Compound  Space group  System  Functional  Remark  Result
BeZnS2  Pmn2_1  -  PBEsol  -  volume per atom 16.6 Å^3/atom
SiGe3O8  P-4  -1.2% biaxial strain in the (001) plane  PBEsol  -  volume per atom 15.5 Å^3/atom
rocksalt titanium monocarbide  Fm-3m  +2% [111] uniaxial strain, lateral dimensions fixed  PBEsol  without LO-TO splitting  highest phonon wavenumber at q = 0 (without LO–TO splitting) 535 cm^-1
MgCdPt2In2  P-4m2  +2% (001) biaxial strain, out-of-plane dimension fixed  r2SCAN  without LO-TO splitting  highest phonon wavenumber at q = 0 (without LO–TO splitting) 232 cm^-1
MgTiCu4  F-43m  -  HSE06  without LO-TO splitting  highest phonon wavenumber at q = 0 (without LO–TO splitting) 324 cm^-1
YbLuCo4  I-4m2  -  PBEsol  doubtful  net magnetic moment μ 0.77 μ_B/atom
Ba2Cu  I4/mmm  fixed Ba2Ag cell  HISS  -  calculated Eg 0.00 eV
Hf3TaN4  Pmm2  +2.25% [100] uniaxial strain, lateral dimensions fixed  rev-vdW-DF2  -  calculated Eg 0.00 eV
Sn2S3Se  P-1  (100) biaxial strain, ε = -0.8%  rVV10  without LO-TO splitting  highest phonon wavenumber at q = 0 (without LO–TO splitting) 306 cm^-1
Co3PdSi4  R3  -  LDA  -  volume per atom 11.2 Å^3/atom
Hf4In2CO  P-3m1  -  PBEsol  -  lowest zone-center optical phonon frequency (negative if imaginary) 48.91 cm^-1
Heusler TiFe2Sn  -  +1.8% shear deformation between [001] and [110]  MACE-MPA-0 (machine-learned potential)  without LO-TO splitting  highest phonon wavenumber at q = 0 (without LO–TO splitting) 249 cm^-1